At the r²SCAN level, Zn4CO [P1] shows a heat of formation of -0.5 eV/atom.
According to r2SCAN+rVV10, MgRu2O6 [Pbcn, orthorhombic] has a heat of formation of -1.5 eV/atom.
At the r²SCAN level, Al2O3 [P61, hexagonal] shows a heat of formation of -3.2 eV/atom. Measurements on Al2O3 (rhombohedral, R-3c) find a formation enthalpy of -1675.7 kJ/mol (298 K).
At the r2SCAN+U level, elpasolite Cs2KFeF6 shows a heat of formation of -3.0 eV/atom.
According to r²SCAN, Ca3Sn3O4 [P-3m1, trigonal] has a heat of formation of -2.1 eV/atom.
At the r2SCAN+rVV10 level, AlZrMoS5 [C2/m, monoclinic] shows a heat of formation of -1.3 eV/atom.
According to r²SCAN, Ca2CoFe2N3 [Fddd, orthorhombic] has a heat of formation of -0.6 eV/atom.
According to r²SCAN, Mn2Pd [Cmcm, orthorhombic] has a heat of formation of -0.3 eV/atom.
At the r2SCAN+rVV10 level, W2As2O9 [Pmn21, orthorhombic] shows a heat of formation of -1.9 eV/atom.
At the r²SCAN level, ZrTiO4 [P21/c, monoclinic] shows a heat of formation of -3.5 eV/atom. As measured, ZrTiO4 (Pbcn) has a formation enthalpy of -3.4964 eV/atom (298 K).
At the r2SCAN+rVV10 level, InAlSn3N4 [P3m1, trigonal] shows a heat of formation of -0.1 eV/atom.
At the r²SCAN level, HfMo4C5 [I4/m] shows a heat of formation of -0.1 eV/atom.
According to r²SCAN, ScPt4Al [Pmn21, orthorhombic] has a heat of formation of -1.0 eV/atom.
According to r2SCANh, GaAlO3 [R3c] has a heat of formation of -2.7 eV/atom.
At the r²SCAN level, CaPt3P2F2 [C2/m, monoclinic] shows a heat of formation of -1.8 eV/atom.
According to r2SCAN+rVV10, ScPd2Bi [I4/mmm, tetragonal] has a heat of formation of -0.7 eV/atom.
At the r²SCAN level, Ag2PdO2 [Immm] shows a heat of formation of -0.3 eV/atom.
According to r2SCAN+U, VO2 [P4/mnc, tetragonal] has a heat of formation of -2.4 eV/atom. Measurements on V2O4 (α, P21/c) find a formation enthalpy of -341.1 kcal/mol (298 K).
At the r²SCAN level, Zr2AgB3 [R3m, rhombohedral] shows a heat of formation of -0.8 eV/atom.
According to r2SCAN+U, MnCrSiO4 [Pnma] has a heat of formation of -2.4 eV/atom.
At the r²SCAN level, GaNbO3 [P-1, triclinic] shows a heat of formation of -2.3 eV/atom.
According to r2SCAN+U, Ba2La4CuPtO10 [Cmmm, orthorhombic] has a heat of formation of -3.0 eV/atom.
According to r²SCAN, BaBeB4O8 [P63mc] has a heat of formation of -2.7 eV/atom.
According to r²SCAN, SrC2 [C2/c] has a heat of formation of 0.0 eV/atom. In the lab, SrC2 (tetragonal, I4/mmm) shows a formation enthalpy of -84 kJ/mol.